Calculated properties

Formula & Symmetry & System & Theory & Remark & Result \\
\hline
zincite (ZnO) & - & Sn(Zn)-Si(Zn), charge +2, Cs symmetry, local vibrational mode: the 2nd highest of 6 & RPBE at r2SCAN's lattice & its lab check passed, but had no case like this & harmonic vibrational frequency 845 cm⁻¹ \\
zinc-blende gallium monoarsenide & - & Tc substitutional on Ga, ground-state configuration in each charge state & hybrid DFT (HSE06) & - & relaxation volume at charge +1, Fermi level at the top of the valence band 0.3 Å3; relaxation volume at charge +1, Fermi level at the bottom of the conduction band 19.1 Å3; ∂E^f/∂ε_biax, (001) plane, tensile ε > 0, q = +1, EF = VBM -2 meV/%; formation energy strain slope, uniaxial tension ∥ [110], q = +1, EF − E_VBM = 0 -1 meV/% \\
the reaction Ni(EtCp)2* → Ni(cyclo[C(CHCH3)CHCHCHCH])(EtCp)* + H* on Al/Ni-terminated NiAl(110) precovered with 1.8 CH3CH(CH2)CH3 per nm² & - & 1.64 nm² cell & rev-vdW-DF2 & this method missed its lab check on clean surfaces' barriers; any barrier to entering the layer is left out & saddle-point energy with respect to the gaseous reactant -0.39 eV \\
P substituting for Cu at the coincidence interface of Al-terminated θ-CuAl2(001) with Ti(0001) & - & one solute atom per 1.08 nm², matched at 3:15 surface cells, rotated by 15°, Ti strained by 0.1% and -3.6% & DFT-PBEsol & not checked against measurements; an idealized interface, with no sites tried inside the Ti; the partner has distorted; the interface was relaxed in a higher electronic state; the solute relaxes over 1 Å off that site & E_seg,min (from a substitutional site in bulk CuAl2, negative if bound) -1.75 eV \\
bare rutile GeO2(110) slab & - & etch step CH2F2(g) → CH2F (on 1 O) + F (on 1 Ge) (CH2F2 breaking its C-F bond), simulation cell of 1.07 nm² & r2SCAN+rVV10 & sensitive to the slab's thickness; charges from the smooth valence density & net atomic charge of the reacting Ge in the TS from Bader analysis 2.58 e; net atomic charge of the reacting O in the TS from Bader analysis -1.20 e; net atomic charge of the reacting C in the TS from Bader analysis 0.80 e; net atomic charge of the reacting F in the TS from Bader analysis -0.68 e \\
Si(100)(2×1)-F, one F atop each dimer atom & - & etch step (*Si)2(*SiF)SiF + F(g) → (*Si)2SiF2 + *SiF• (F• breaking the Si-Si dimer bond), surface area of 1.18 nm² per cell & rev-vdW-DF2//r2SCAN+rVV10 & not checked against measurements & reaction energy ΔEr from the isolated reactants to the product -4.14 eV \\
amorphous In-Zn oxide (In:Zn = 2:1) & - & H atom (of a hydroxyl; nearest O at 0.980 and 1.91 Å; its O has Zn at 1.98 Å (which has 4 O), In at 2.21 Å (3 O)) at interstitial H (charge -1; as a hydroxyl; nearest metals Zn at 2.4 Å, In at 2.5 Å, Zn at 2.6 Å, In at 2.8 Å and In at 3.1 Å) & HSE06 on r2SCAN geometries & such values missed their lab check, which had only other elements; a learned potential made the glass; metals trap two of the electrons, and in HSE06 such forms are almost never as stable as charge +1; includes a lasting rearrangement of the glass & C_Q(²H) 0.251 MHz; quadrupolar asymmetry 0.04 \\
on-surface decomposition of Ti(CH3CH(CH3)O)4* to Ti(CH3CH(CH3)O)3* and CH3CH(CH3)O* on Si/Ti-terminated Ti5Si3(0001) & - & - & RPBE//rev-vdW-DF2 & the program warned about an electronic state & Ea from the adsorbed reactant 0.66 eV; saddle-point energy with respect to the gaseous reactant -0.29 eV \\
Ta5N6 & P63/mcm & interstitial Ti & RPBE on r2SCAN geometries & not checked against measurements & dissolution energy of Ti, referenced to bulk Ti 0.04 eV \\
rhombohedral GaInZnO4 & R3m & point defect Sb(Ga), modeled as ordered, uncharged defects at 1E20/cm³ & PBEsol (partly with r2SCAN force constants) + T-matrix and Boltzmann transport & the same calculation in r2SCAN missed its lab check; the real, disordered material conducts heat much less well & ⟨τph-def⁻¹⟩ at 0.5 THz (IFC perturbation only) 0.10 ns⁻¹; ⟨τph-def⁻¹⟩ at 1 THz (IFC perturbation only) 2.8 ns⁻¹; ⟨τph-def⁻¹⟩ at 1.5 THz (IFC perturbation only) 68 ns⁻¹ \\
clean RuO2(110) surface & - & ordered monolayer of the thiol C4H10S (R-SH → RS* + H*, R = butyl, H* on a surface anion), 2.55 molecules per square nanometre, with 1 in the computational cell & BEEF-vdW on rev-vdW-DF2 geometries & not checked against measurements; r2SCAN+rVV10's magnetism here may be an artefact; without spin, though the layer may be magnetic & ΔE_rxn per molecule (vs uncoated surface + gas, negative if favourable) -2.02 eV \\
zinc-blende GaSb & F-43m & point defect Re(Ga) & G0W0@r2SCAN + r2SCAN+rVV10 relaxation energies & an unsure finite-size correction; spin-orbit coupling matters here, and is left out; less sure for a partly filled d or f shell; a charge may not be stable; not converged with the cell's size; not checked against measurements & E(-/0) - E_VBM 0.94 eV \\